DFT results

1. CaAs2S3O (Cm, monoclinic): PBEsol mean As-site bond distance (CN = 6) 2.616 Å
2. Na2ScAsS4 (P2/m): r2SCAN mean As-site bond distance (CN = 6) 2.591 Å
3. ScAsSe3 (P2_1/m, monoclinic): HSE06 mean As-site bond distance (CN = 6) 2.729 Å
4. Bi3AsS3Te3 (Pm, monoclinic): r2SCAN+D3(BJ) mean As-site bond distance (CN = 6) 2.771 Å